First-principles data

Q: What does harmonic transition-state theory on rev-vdW-DF2 give for the surface reaction CCHCHCHCHC(ads) + O(ads) → CCHCHCCHC(ads) + OH(ads) on Ru(10-11) (remark: this method missed its lab check on barriers)?
A: The log10 of the forward rate constant in s⁻¹ at 200 °C, per site at unit coverages is -0.4, the log10 of the forward rate constant in s⁻¹ at 300 °C, per site at unit coverages is 2.0, the log10 of the forward rate constant in s⁻¹ at 400 °C, per site at unit coverages is 3.7 and the lg(k_rev/s⁻¹) at 300 °C, site-normalised, unit coverages is 2.8.

Task: estimate the harmonic transition-state theory on rev-vdW-DF2 result for the elementary step SiH2F* + * → SiH2* + F* on Mo(321) (remark: this method missed its lab check on barriers).
Answer: log10(k1/s⁻¹), forward step, T = 200 °C 6.1, log10(k1/s⁻¹), forward step, T = 300 °C 7.3, log10(k1/s⁻¹), forward step, T = 400 °C 8.2 and lg(k_rev/s⁻¹) at 300 °C, site-normalised, unit coverages 3.8